First-principles data

compound, space group, case, theory, remark, result
an adatom of Ni on free-standing monolayer 1T-ZrS2, -, -, dielectric-dependent range-separated hybrid r2SCAN, such values missed their lab check, E(+2/+1) - E_VBM 0.69 eV; E_CBM - E(+2/+1) 2.17 eV; position of the +2/+1 defect transition level relative to E_vac -6.82 eV; E(+1/0) - E_VBM 1.40 eV; donor ionization energy (+1/0) 1.45 eV; position of the +1/0 defect transition level relative to E_vac -6.10 eV
"a free-standing (0001) film of 8 cation layers cut from α (corundum, R-3c) Al2O3", -, "indexed on a 4.8 × 4.8 × 13.0 Å cell, at -2% biaxial strain, bare", r2SCAN+rVV10, not checked against measurements; the k-mesh can miss a band edge, mean IE of the two faces 6.19 eV; average electron affinity (EA) of the top and bottom surfaces 1.19 eV; calculated VBM–CBM gap (counting any surface states) 5.00 eV
Ge vacancy (V_Ge) near the interface of a coherent Si0.75Ge0.25 film on Si(001), -, "0.7 Å into the Si0.75Ge0.25 from interface 1, at a site bonded to 4 Si", TASK, one site in one model; the defect moves or rebonds away from this site; a nearby site is lower; a lower state of another sort isn't counted; the same calculation in HSE06 missed its lab check, energy of the 0/-1 transition level relative to the valence-band edge of Si0.75Ge0.25 0.05 eV
gas-phase reaction P(CH3)3 → P(CH3)2 + CH3, -, -, ωB97M-V//PBE0-D3(BJ), -, ΔH_298K of reaction 313.6 kJ mol⁻¹
the reaction TaBr2* → TaBr* + Br* on Al-terminated Al3Ta(110), -, -, optB88-vdW//rev-vdW-DF2, the same calculation in rev-vdW-DF2 missed its lab check, activation barrier relative to the adsorbed reactant 0.62 eV
fifth transition state in the aqueous cleavage of the Si-N bond of Si(NH2)2F-NHSiH3 (a cluster model of silicon nitride) by H3PO4, -, "3 further explicit waters, etchant at 1 mol/L, associative path; at this point: Si-N breaks", B3LYP-D4/C-PCM, -, r(Si–N_leaving) 3.173 Å; absolute value of the imaginary frequency 42 1/cm
aqueous-phase Si–N bond cleavage by H2O in the silicon nitride model cluster SiF3-N(SiH3)2, -, "3 further explicit waters, in pure water, associative path", r2SCAN-D4/SMD//B3LYP-D4, this method missed its lab check; ωB97M-V's Si-N barriers are far below those from measured etch rates, "Gibbs energy of activation at 25 °C taken as the largest increase from the reactants or any preceding minimum 33.0 kJ mol⁻¹; log10 k (Eyring, per bond, k in s⁻¹, 25 °C, pure water) 7.0"
polar orthorhombic (Pca21) ZrO2 with Gd on 12.5% of the cation sites and Nb on 12.5% of the cation sites, -, "stress-free, one quasi-random Zr24Gd4Nb4O64 cell, single domain, axis 1 the long one and 3 along the polarization as counted from fluorite", hybrid DFT (HSE06), not checked against measurements; the polar phase is strongly distorted, "clamped-film piezoelectric coefficient d33,f along c -7.08 pm/V"
Ir, Fm-3m, "P randomly substituted for Ir, 5.8 per 100 lattice sites", r2SCAN on PBEsol geometries, -, DOS at EF 0.86 states/(eV atom)
"bare, unpassivated (100) TiN", -, "F atom (bonded to Mo; 3.9 Å above the adsorbate-free surface's top heavy atom) of intact adsorbed MoF6, coverage 0.86 per nm²", PBEsol ΔSCF on r2SCAN+rVV10 geometries, "its lab check passed, but had no case like this", Fermi-referenced F 1s XPS binding energy calibrated to a single measured peak 682.97 eV
β-ZrF4 (100) surface, -, "reaction Zr* + 4 F* + 2 Hhfac(g) → Zr vacancy + ZrF2(hfac)2(g) + 2 HF(g) at a top Zr atom (originally bonded to 6 F), 1.54 nm² cell", rev-vdW-DF2//r2SCAN+rVV10, r2SCAN+rVV10 missed its lab check on which materials etch, overall energy of reaction per atom etched 2.35 eV
3C-SiC, F-43m, "Ni_C center, charge +2, Ni relaxed off the site, like an interstitial beside a vacancy", DFT (r2SCAN), -, smallest eigenvalue of the on-site force-constant matrix of Ni 10.4 eV/Å²; intermediate principal value of the onsite force-constant tensor Φii of the nickel atom 18.3 eV/Å²; largest eigenvalue of the on-site force-constant matrix of Ni 18.3 eV/Å²
(1 0 11)[010] STGB in C11b MoSi2, -, -, DFT (r2SCAN), not checked against measurements, work of separation per unit area 3.19 J m⁻²
"otherwise clean Si(001)-2×1, with one As atom as the first atom's partner in its dimer", -, "reaction H* + H* → H2(g) (recombinative desorption) at neighbouring atoms of two dimers in one row (Si-H and Si-H), 2.36 nm² cell", r2SCAN+rVV10, a bare dimer is flat rather than buckled in some state, "zero-point energy difference between transition state and initial state -0.10 eV; change in the reaction energy on including ZPE, with the products fully separated -0.16 eV"
an isolated pair of neutral Os and Pb atoms, -, "lowest electronic state found, relative to the separate atoms", scalar-relativistic r2SCAN, "not checked against measurements; lacks spin-orbit coupling, which matters here", interaction energy ΔE_int at 2 Å 1.504 eV; interaction energy ΔE_int at 2.2 Å -1.826 eV; interaction energy ΔE_int at 2.4 Å -2.893 eV
[MnF4(H2O)2]⁻(aq), -, "octahedral, quintet", ωB97M-V/SMD//B3LYP-D4 with no outer waters, -, highest occupied orbital eigenvalue εH -10.267 eV; LUMO level (possibly a diffuse orbital) 0.084 eV; continuum solvation energy -340.7 kJ mol⁻¹; dipole moment about the center of mass 2.10 D
"Si(111), with one H on each top Si atom", -, "etch step (*Si)SiH2Cl + H(g) → *Si• + SiH3Cl(g) (H• breaking the last Si-Si back bond), 1.15 nm² cell", r2SCAN+rVV10, -, ZPE correction to E_ads before reaction 0.02 eV; zero-point contribution to the reaction energy with reactants and products both at infinite separation 0.18 eV
am-SiO2 with a surface OH concentration of 4.1 per nm², -, "C atom (in C3H8ClOSi; bonded to 3 H and C) of the adsorbed product of the step O-Si(nPr)Cl2* + H2O → O-Si(nPr)Cl(OH)* + HCl (earlier: Si(nPr)Cl3 binds at O-H and loses Cl as HCl), coverage 0.69 per nm²", r2SCAN ΔSCF on r2SCAN+rVV10 geometries, "not checked against measurements; one small patch, and a learned potential made the glass; the surface is metastable, as it has a lower form; the product may have lower forms", core-level C 1s binding-energy shift (relative to C bonded to 3 H and C in gaseous Si(nPr)Cl3) -0.67 eV; initial-state part of the C 1s shift (relative to C bonded to 3 H and C in gaseous Si(nPr)Cl3) -0.20 eV; final-state (screening) part of the C 1s shift (relative to C bonded to 3 H and C in gaseous Si(nPr)Cl3) -0.47 eV
O-vacancy defect near the interface of an amorphous SiO2 film on amorphous InGaZnO4 (model #2), -, 0.5 Å into the amorphous InGaZnO4 from interface 1, DFT (r2SCAN), one site in one model; one charge is only metastable; the glass itself may hold the carrier; includes a wider rearrangement of the stack; a lower structure may be missing; the same calculation in HSE06 missed its lab check, (+2/+1) charge transition level above the VBM of amorphous InGaZnO4 2.15 eV; (+2/0) charge transition level above the VBM of amorphous InGaZnO4 1.91 eV
CH3NCH2* on W(110), -, -, detailed balance with unit sticking on RPBE//rev-vdW-DF2, the same calculation in rev-vdW-DF2 missed its lab check on binding energies, log10 of the desorption rate constant in s⁻¹ at 200 °C -0.8; log10 of the desorption rate constant in s⁻¹ at 300 °C 2.4; log10 of the desorption rate constant in s⁻¹ at 400 °C 4.7
surface reaction SiHN(C(CH3)(NCH(CH3)2))(CH(CH3)2)(ads) → iPr-amd(ads) + SiH(ads) on the Ni/Si termination of NiSi(111), -, "iPr-amd: N,N'-diisopropylacetamidinate", harmonic transition-state theory on RPBE//rev-vdW-DF2, the surface itself rearranges; the saddle has no imaginary mode on a rigid slab, "200 °C forward rate constant, log10(k/s⁻¹) 5.3; 300 °C forward rate constant, log10(k/s⁻¹) 6.5; 400 °C forward rate constant, log10(k/s⁻¹) 7.4"
Lu-doped tetragonal (P42/nmc) Hf0.5Zr0.5O2 with Lu on 6.25% of cation sites and compensating vacancies on 1.56% of O sites, -, "clamped to the polar phase's (111) plane at +2% biaxial strain, in its own lowest orientation, one quasi-random Hf15Zr15Lu2O63 cell", r2SCAN+rVV10, "the tetragonal cell is distorted, and is tetragonal only on average", Born effective charge Z* of Lu (average) 3.90 e; Born effective charge Z* of Hf (average) 5.19 e; Born effective charge Z* of Zr (average) 5.34 e; Born effective charge Z* of O (average) -2.63 e
a-GaZnO (Ga:Zn = 1:1), -, "Zn atom (with a share of the trapped electrons; neighbours O at 1.99, 2.00 and 2.08 Å; nearest metal Ga at 2.39 Å; 1.59 Å from the defect) at an O vacancy (charge 0; the missing O was bonded to 1 Ga and 2 Zn; nearest metals Ga at 1.4 Å, Zn at 1.6 Å, Zn at 2.2 Å, Ga at 3.1 Å and Ga at 3.5 Å)", LAK ΔSCF on r2SCAN geometries, not checked against measurements; a learned potential made the glass, Zn 2p BE shift vs. mean Zn BE of the defect-free film -0.27 eV
Mo(NH2)F5*-to-Mo(HF)(NH)F4* conversion on Mo/N-terminated beta-Mo2N(001), -, -, r2SCAN+rVV10//rev-vdW-DF2, "the same calculation in rev-vdW-DF2 missed its lab check; may include the slab's own magnetism; only an estimate, as no saddle converged; further bonds break past the saddle; the top lies below the separated reactants or products", activation barrier relative to the adsorbed reactant 0.94 eV
Si-O bond-breaking reaction in wet etching of As-doped oxide (modeled as a SiF3-OAs(OH)2 cluster) by aqueous HF2⁻, -, "3 further explicit waters, etchant at 1 mol/L, an alternative to the lowest path found, associative path", ωB97M-V/C-PCM//B3LYP-D4, this method missed its lab check, Gibbs energy of activation at 25 °C taken as the largest increase from the reactants or any preceding minimum 32.5 kJ mol⁻¹
gas-phase reaction [ZnF2]2 → 2 ZnF2, -, -, a collision-limit estimate on PBE0-D3(BJ), not checked against measurements, upper limit of log10 k∞ (k∞ in s⁻¹) at 200 °C 3.3; upper limit of log10 k∞ (k∞ in s⁻¹) at 300 °C 5.6; upper limit of log10 k∞ (k∞ in s⁻¹) at 400 °C 7.2
one adsorbed H atom on an Ti(0001) substrate, -, -, DFT-PBEsol, not checked against measurements; the program warned about an electronic state, "Ead, free-atom reference (negative for exothermic adsorption) -3.512 eV"
CH2CC* on Cu(111), -, -, rev-vdW-DF2, -, "net charge of the adsorbed species by Bader analysis -0.70 e; work-function difference between the surface with and without the adsorbate, one adsorbate per 0.9 nm² -0.25 eV; highest harmonic vibrational frequency of the adsorbate 3071 1/cm"
L12 Al3Sc(111) / C11b WSi2(110) junction, -, "listed from the bottom up, matched at 4:7 surface cells, strained by up to 2%, each crystal's close-packed rows turned from the last one's by 10°", DFT (r2SCAN), an idealized interface, net Bader charge of the lower Al3Sc layer normalised by area 6.5 e/nm²; net Bader charge per area of the upper WSi2 -6.5 e/nm²
ZrO2 (Pca2₁) doped with Ge at 6.25% of the cation sublattice, -, "(001) film at -2% biaxial strain, one quasi-random Zr30Ge2O64 cell, uniform polarization reversal with the polar and spacer layers swapping roles", r2SCAN+rVV10, not checked against measurements, "polarisation switching barrier 21.5 meV per formula unit; ΔE between final and initial polarization states, E_final − E_initial, with dopants kept on their original sites 0.0 meV per formula unit; c-axis spontaneous polarization, half the polarization change on switching 51.0 μC/cm2"
"(111)-oriented CoSi2 with a bare surface ending in the atomic planes Si, Co, Si", -, "F atom (in F3S; bonded to S; one of 3 alike) of reacted SF6 (split into F3S (on Co) and 3 × F (on Si)), coverage 0.91 per nm²", PBEsol ΔSCF on r2SCAN+rVV10 geometries, "its lab check passed, but had no case like this; other products may be lower", Fermi-referenced F 1s XPS binding energy calibrated to a single measured peak 686.36 eV
dissociative electron attachment to gas-phase AlCl3(CO) yielding Cl⁻ and AlCl2(CO), -, -, CCSD(T)//ωB97X-D3(BJ), not checked against measurements, reaction threshold energy from thermochemistry at 0 K 1.64 eV